Computed values

A Si atom (bonded to 2 H and 2 N, and to 2 Mo of the surface) of intact adsorbed SiH2(NMe2)2 on bare (110)-oriented molybdenum surface (coverage 0.89 per nm²) was studied in r²SCAN+rVV10, where its bond length Si-H equals 1.68 Å, its shortest bond length Si-N equals 1.73 Å, its longest bond length Si-N equals 1.84 Å, its bond length Si-Mo (to the surface) equals 2.54 Å and its height above the adsorbate-free surface's top heavy atom equals 2.0 Å.
Within r²SCAN+rVV10, a Si atom (bonded to 2 H and I, and to O of the surface) of intact adsorbed SiH2I2 on bare monoclinic ZrO2(-111) (coverage 0.75 per nm²) (remark: partly dissociated, with a bond stretched by over 18%; at best metastable, as a reacted form is lower) is found to have a bond length Si-H of 1.47 Å, a bond length Si-I of 2.55 Å, a bond length Si-O (to the surface) of 1.66 Å and a height above the adsorbate-free surface's top heavy atom of 1.5 Å.